Simulation summary

With DFT-PBEsol, we obtain for a (112̄0)-oriented surface of RuCo₂PtAl₄ (R3̄m) (4.1 Å thick layer) a mean distance to the nearest neighbour of 2.512 Å, a distance between the film's outermost nuclei of 2.302 Å and a shortest distance between two atoms of 2.498 Å.
Calculations on a (101̄0)-oriented surface of Sc₂TiB₆ (P6/mmm) (4.6 Å thick layer) with DFT-r2SCAN yield a mean distance to the nearest neighbour of 1.937 Å, a distance between the film's outermost nuclei of 3.363 Å and a shortest distance between two atoms of 1.633 Å.
Calculations on the (010) surface of Al2Te3 (Cc) (6.3 Å film) with DFT-HSE06 yield a mean distance to the nearest neighbour of 2.555 Å, a distance between the film's outermost nuclei of 4.427 Å and a shortest distance between two atoms of 2.524 Å.
With DFT-r2SCAN, we obtain for a (100)-oriented surface of PdCuIn₄ (I422) (13.2 Å thick layer) a mean distance to the nearest neighbour of 2.741 Å, a distance between the film's outermost nuclei of 12.25 Å and a shortest distance between two atoms of 2.702 Å.
Calculations on a two-dimensional (2D) nanosheet of HfSe₂ (R3̄m) (number of layers: 1) with HSE06+D3 yield a mean distance to the nearest neighbour of 2.663 Å, a height between the outermost atoms of 3.114 Å and a lattice constant a of 3.743 Å.
Calculations on a (101̄0)-oriented surface of Zr₃PtCu₂Al₃ (P6̄2m) (11.4 Å thick layer) with DFT-r2SCAN yield a mean distance to the nearest neighbour of 2.565 Å, a distance between the film's outermost nuclei of 10.13 Å and a shortest distance between two atoms of 2.465 Å.
Calculations on a (110)-oriented surface of Ca₂AuBi (Fm3̄m) (5.3 Å thick layer) with DFT-r2SCAN yield a mean distance to the nearest neighbour of 3.058 Å, a distance between the film's outermost nuclei of 3.019 Å and a shortest distance between two atoms of 2.979 Å.
With DFT-r2SCAN, we obtain for the (11-20) surface of BaAuSn (P63/mmc) (9.4 Å film) a mean distance to the nearest neighbour of 2.954 Å, a distance between the film's outermost nuclei of 7.549 Å and a shortest distance between two atoms of 2.677 Å.